We ran r2SCAN on HSE06 geometries on a H interstitial in diamond-cubic germanium (at the measured lattice, charge 0, spin 1/2, about D3d symmetry, nucleus: Ge with 4 Ge at 2.45 Å, 4.02 Å from the atom with the most spin, mean of 12 alike) (remark: this charge is never the stable one; probably depends on the cell's size; the isotropic part lacks core polarization) and found that its isotropic ⁷³Ge hyperfine constant is -6.34 MHz and its ⁷³Ge dipolar hyperfine constant T (A∥ = a_iso + 2T) is 0.05 MHz.
When Si-site Ni in zinc-blende SiGe [F-43m] (an ordered alloy, charge -2, spin 1, about C3v symmetry, nucleus: Ge with 4 Si at 2.40 to 2.41 Å, 6.05 Å from the atom with the most spin, mean of 6 alike) is calculated with HSE06 hybrid DFT (remark: the isotropic part lacks core polarization), the isotropic ⁷³Ge hyperfine constant is -4.65 MHz and the ⁷³Ge dipolar hyperfine constant T (A∥ = a_iso + 2T) is -0.47 MHz.
We ran DD-PBE0 on HSE06 geometries on Ge-site Al in alpha-quartz germania (charge +1, spin 1, about C2 symmetry, nucleus: Ge with 4 O at 1.71 to 1.86 Å, 1.86 Å from the atom with the most spin, mean of 2 alike) (remark: the isotropic part lacks core polarization) and found that its isotropic ⁷³Ge hyperfine constant is 5.63 MHz and its ⁷³Ge dipolar hyperfine constant T (A∥ = a_iso + 2T) is 0.20 MHz.
When a defect pair of N-site C and Al-site Ge in wurtzite aluminum nitride [P6₃mc] (charge -1, spin 1/2, about Cs symmetry, nucleus: Ge with 1 C at 1.91 Å and 3 N at 2.02 to 2.05 Å, part of the defect and with the most spin) is calculated with DD-PBE0 on HSE06 geometries (remark: this charge is never the stable one; the isotropic part lacks core polarization), the isotropic ⁷³Ge hyperfine constant is -504 MHz and the ⁷³Ge dipolar hyperfine constant T (A∥ = a_iso + 2T) is -10.2 MHz.
We ran PBEsol on HSE06 geometries on a defect pair of substitutional Ge and the C self-interstitial in carbon (C) [Fd-3m] (charge +1, spin 1/2, about C1 symmetry, nucleus: Ge with 4 C at 1.78 to 1.82 Å, part of the defect, 2.38 Å from the atom with the most spin) (remark: the isotropic part lacks core polarization) and found that its isotropic ⁷³Ge hyperfine constant is -0.23 MHz and its ⁷³Ge dipolar hyperfine constant T (A∥ = a_iso + 2T) is -0.15 MHz.
When a defect pair of La-site Ge and La-site Y in A-type lanthana (charge 0, spin 1/2, about Cs symmetry, nucleus: Ge with 4 O at 1.88 to 1.93 Å, part of the defect and with the most spin) is calculated with PBEsol on HSE06 geometries (remark: this charge is never the stable one; the isotropic part lacks core polarization), the isotropic ⁷³Ge hyperfine constant is -658 MHz and the ⁷³Ge dipolar hyperfine constant T (A∥ = a_iso + 2T) is -9.94 MHz.
When a defect pair of Zr-site Ge and Zr-site Ti in monoclinic zirconium dioxide [P2₁/c] (charge +1, spin 1/2, about C1 symmetry, nucleus: Ge with 5 O at 1.86 to 1.97 Å, part of the defect, 2.82 Å from the atom with the most spin) is calculated with DD-PBE0 on HSE06 geometries (remark: a lower, rearranged state exists; the isotropic part lacks core polarization), the isotropic ⁷³Ge hyperfine constant is 4.33 MHz and the ⁷³Ge dipolar hyperfine constant T (A∥ = a_iso + 2T) is 0.14 MHz.